| Crystal | Theory | Remark | Result | measured |
|---|---|---|---|---|
| ZnS$_{1-x}$Te$_{x}$ (x = 0.5625)/GaAs heterostructure, pseudomorphic on GaAs(110) | HSE06 with spin–orbit coupling | this method failed a lab check: barrier for electrons | E$_{c}$(GaAs) - E$_{c}$(ZnS$_{0.4375}$Te$_{0.5625}$) -0.418 eV | - |
| Al$_{0.5625}$Ga$_{0.4375}$As$_{0.1875}$Sb$_{0.8125}$/In$_{0.25}$Al$_{0.75}$As$_{0.5625}$Sb$_{0.4375}$ heterostructure, pseudomorphic on GaSb(001) | HSE06 with spin–orbit coupling | - | E$_{c}$(In$_{0.25}$Al$_{0.75}$As$_{0.5625}$Sb$_{0.4375}$) - E$_{c}$(Al$_{0.5625}$Ga$_{0.4375}$As$_{0.1875}$Sb$_{0.8125}$) -0.155 eV; E$_{v}$(Al$_{0.5625}$Ga$_{0.4375}$As$_{0.1875}$Sb$_{0.8125}$) - E$_{v}$(In$_{0.25}$Al$_{0.75}$As$_{0.5625}$Sb$_{0.4375}$) 0.256 eV; computed band gap of Al$_{0.5625}$Ga$_{0.4375}$As$_{0.1875}$Sb$_{0.8125}$ 1.22 eV; computed band gap of In$_{0.25}$Al$_{0.75}$As$_{0.5625}$Sb$_{0.4375}$ 1.32 eV | - |
| Ba$_{0.5}$Ca$_{0.5}$Hf$_{0.25}$Sn$_{0.75}$O$_{3}$/BaGeO$_{3}$ heterostructure, pseudomorphic on KNbO$_{3}$(001) | a dielectric-dependent hybrid with spin–orbit coupling | this method failed a lab check: barrier for electrons | E$_{c}$(BaGeO$_{3}$) - E$_{c}$(Ba$_{0.5}$Ca$_{0.5}$Hf$_{0.25}$Sn$_{0.75}$O$_{3}$) -2.75 eV | - |
| Hg$_{0.125}$Cd$_{0.875}$S$_{0.875}$Se$_{0.125}$/Zn$_{0.4375}$Cd$_{0.5625}$S$_{0.6875}$Te$_{0.3125}$ heterostructure, pseudomorphic on InP(001) | HSE06 with spin–orbit coupling | - | E$_{c}$(Zn$_{0.4375}$Cd$_{0.5625}$S$_{0.6875}$Te$_{0.3125}$) - E$_{c}$(Hg$_{0.125}$Cd$_{0.875}$S$_{0.875}$Se$_{0.125}$) 0.524 eV; computed band gap of Hg$_{0.125}$Cd$_{0.875}$S$_{0.875}$Se$_{0.125}$ 1.70 eV | - |
| In0.4375Ga0.5625As0.5625P0.4375/In0.375Ga0.625As on InP(001) | HSE06 with spin–orbit coupling | - | E$_{c}$(In$_{0.375}$Ga$_{0.625}$As) - E$_{c}$(In$_{0.4375}$Ga$_{0.5625}$As$_{0.5625}$P$_{0.4375}$) -0.219 eV; E$_{v}$(In$_{0.4375}$Ga$_{0.5625}$As$_{0.5625}$P$_{0.4375}$) - E$_{v}$(In$_{0.375}$Ga$_{0.625}$As) -0.123 eV; computed band gap of In$_{0.4375}$Ga$_{0.5625}$As$_{0.5625}$P$_{0.4375}$ 0.944 eV; computed band gap of In$_{0.375}$Ga$_{0.625}$As 0.602 eV | - |
| β-Al$_{0.25}$In$_{0.25}$Ga$_{1.5}$O$_{3}$/β-Al$_{x}$In$_{1-x}$GaO$_{3}$ (x = 0.5) heterostructure, pseudomorphic on β-Al$_{0.5}$In$_{0.5}$GaO$_{3}$($\bar{2}$01) | a dielectric-dependent hybrid with spin–orbit coupling | - | E$_{c}$(β-Al$_{0.5}$In$_{0.5}$GaO$_{3}$) - E$_{c}$(β-Al$_{0.25}$In$_{0.25}$Ga$_{1.5}$O$_{3}$) 0.124 eV; computed band gap of β-Al$_{0.25}$In$_{0.25}$Ga$_{1.5}$O$_{3}$ 4.79 eV; computed band gap of β-Al$_{0.5}$In$_{0.5}$GaO$_{3}$ 4.69 eV | - |
| Al$_{x}$Ga$_{1-x}$As (x = 0.0625)/Al$_{0.1875}$Ga$_{0.8125}$As$_{0.625}$P$_{0.375}$ heterostructure, pseudomorphic on Al$_{0.0625}$Ga$_{0.9375}$As(001) | HSE06 with spin–orbit coupling | - | E$_{c}$(Al$_{0.1875}$Ga$_{0.8125}$As$_{0.625}$P$_{0.375}$) - E$_{c}$(Al$_{0.0625}$Ga$_{0.9375}$As) 0.257 eV; E$_{v}$(Al$_{0.0625}$Ga$_{0.9375}$As) - E$_{v}$(Al$_{0.1875}$Ga$_{0.8125}$As$_{0.625}$P$_{0.375}$) 0.183 eV; computed band gap of Al$_{0.0625}$Ga$_{0.9375}$As 1.38 eV; computed band gap of Al$_{0.1875}$Ga$_{0.8125}$As$_{0.625}$P$_{0.375}$ 1.82 eV | - |
| Ge/Si$_{1-x}$Ge$_{x}$ (x = 0.6875) heterostructure, pseudomorphic on Si$_{0.25}$Ge$_{0.75}$(110) | HSE06 with spin–orbit coupling | - | E$_{c}$(Si$_{0.3125}$Ge$_{0.6875}$) - E$_{c}$(Ge) 0.00537 eV; E$_{v}$(Ge) - E$_{v}$(Si$_{0.3125}$Ge$_{0.6875}$) 0.305 eV; computed band gap of Ge 0.646 eV; computed band gap of Si$_{0.3125}$Ge$_{0.6875}$ 0.956 eV | - |
| GaAs/AlAs on In0.1875Al0.8125As(001) | HSE06 with spin–orbit coupling | - | E$_{c}$(AlAs) - E$_{c}$(GaAs) 0.205 eV; E$_{v}$(GaAs) - E$_{v}$(AlAs) 0.600 eV; computed band gap of GaAs 1.07 eV; computed band gap of AlAs 1.87 eV | the interface of AlAs with GaAs: valence band offset = 0.53 eV (GaAs's edge is the higher, difference of averaged experimental offsets); the interface of GaAs with AlAs: conduction band offset = 0.29 eV (AlAs's edge is the higher, 300 K) |
| Hg$_{0.3125}$Zn$_{0.125}$Mg$_{0.5625}$S/Hg$_{x}$Zn$_{1-x}$Se (x = 0.0625) heterostructure, pseudomorphic on GaAs(001) | HSE06 with spin–orbit coupling | - | E$_{c}$(Hg$_{0.0625}$Zn$_{0.9375}$Se) - E$_{c}$(Hg$_{0.3125}$Zn$_{0.125}$Mg$_{0.5625}$S) 0.325 eV; E$_{v}$(Hg$_{0.3125}$Zn$_{0.125}$Mg$_{0.5625}$S) - E$_{v}$(Hg$_{0.0625}$Zn$_{0.9375}$Se) -0.789 eV; computed band gap of Hg$_{0.3125}$Zn$_{0.125}$Mg$_{0.5625}$S 2.54 eV; computed band gap of Hg$_{0.0625}$Zn$_{0.9375}$Se 2.07 eV | - |
| AlAs0.625Sb0.375/GaAs0.625Sb0.375 on AlAs0.625Sb0.375(001) | HSE06 with spin–orbit coupling | - | E$_{c}$(GaAs$_{0.625}$Sb$_{0.375}$) - E$_{c}$(AlAs$_{0.625}$Sb$_{0.375}$) -0.374 eV; E$_{v}$(AlAs$_{0.625}$Sb$_{0.375}$) - E$_{v}$(GaAs$_{0.625}$Sb$_{0.375}$) -0.482 eV; computed band gap of AlAs$_{0.625}$Sb$_{0.375}$ 1.56 eV; computed band gap of GaAs$_{0.625}$Sb$_{0.375}$ 0.704 eV | - |
| Al0.875Ga0.125As/Al0.1875Ga0.8125As on GaAs(001) | HSE06 with spin–orbit coupling | - | E$_{c}$(Al$_{0.1875}$Ga$_{0.8125}$As) - E$_{c}$(Al$_{0.875}$Ga$_{0.125}$As) -0.0296 eV; E$_{v}$(Al$_{0.875}$Ga$_{0.125}$As) - E$_{v}$(Al$_{0.1875}$Ga$_{0.8125}$As) -0.401 eV; computed band gap of Al$_{0.875}$Ga$_{0.125}$As 1.96 eV; computed band gap of Al$_{0.1875}$Ga$_{0.8125}$As 1.53 eV | - |